compound  case  theory  remark  result
molecular O₂ interstitial defect in amorphous InGaO (In/Ga = 2/1)  at a site beside a void where it rests at charge 0 as a triplet O2 molecule, with O bonded to In at 2.60 Å, and O bonded to In at 2.54 Å  HSE06 (relaxed in HSE06)  a learned potential made the glass; not checked against measurements, and a related check on crystals missed; one site in one model; includes a lasting rearrangement of the glass  transition level (0/2−) below E_c 0.86 eV; acceptor level (0/−) below E_c 0.79 eV; double acceptor level (−/2−) below E_c 0.92 eV
gas-phase dissociative ionization e⁻ + TaCl4(dmae) → TaCl4 + dmae⁺ (rearranged) + 2 e⁻  dmae: 2-dimethylaminoethoxo  r²SCAN-D4//ωB97X-D3(BJ)  not checked against measurements  thermodynamic threshold (T = 0 K) 9.87 eV
loss of one H atom from adsorbed CH₃C(CH₃)C(CH₃)CH₃ to the Ru(101̄1) surface, leaving CH₃C(CH₂)C(CH₃)CH₃* and H*  -  RPBE//rev-vdW-DF2  -  transition-state level on the energy profile, with the gas-phase reactant as zero 0.74 eV
B–Ti pair (neutral atoms, isolated)  lowest-energy electronic solution found, head-on encounter, energy as E_CM  scalar-relativistic MP2  not checked against measurements  minimum approach distance at an energy of 1 eV 1.383 Å; minimum approach distance at an energy of 3 eV 1.268 Å; minimum approach distance at an energy of 10 eV 1.102 Å; minimum approach distance at an energy of 100 eV 0.699 Å; minimum approach distance at an energy of 300 eV 0.4956 Å; minimum approach distance at an energy of 1000 eV 0.3065 Å